First-principles data

h-GaTe, Mn at the Te position, substituted fraction x = 1/16 by DFT-LDA (remark: doubtful: it includes the strain energy of another functional's geometry) => substitutional energy 3.8 eV
FeNi2Pt4 [Immm] by r2SCAN meta-GGA => density of electronic states g(E) within roughly 0.4 eV on either side of the Fermi level 0.864 states/eV per atom, electron spin polarization in an energy window around EF -52.51 %, maximum local spin moment 3.285 μB
Cd3AsI3 [Pm] by HISS => computed largest Eg near the Fermi energy 2.113 eV, computed occupied-unoccupied gap 2.113 eV
In5S7 [C2/m], (110)-oriented surface, 10.8 Å thick layer by MS-B86bl => density of electronic states g(E) within roughly 0.2 eV on either side of the Fermi level 0.242 states/eV per atom
InAl2P2Sb [P3m1], (11-20)-oriented surface, 6.1 Å thick layer by DFT-LDA => IP 5.1 eV
NaCd2InS4 [I-42m], (100)-oriented surface, 12.1 Å thick layer by DFT-LDA (remark: doubtful: it includes the strain energy of another functional's geometry) => surface energy γ 0.7 J m-2
TaNbMoMn [F-43m], neutral Mn vacancy, 32-atom cell, from the pure elements by HSE06 hybrid DFT (remark: doubtful: it includes the strain energy of another functional's geometry) => formation enthalpy 1.3 eV
SrLaAu3 [Cmcm] by PET-MAD-S 1.6 (machine-learned potential) => lowest zone-center optical phonon frequency (negative if imaginary) 27.93 cm^-1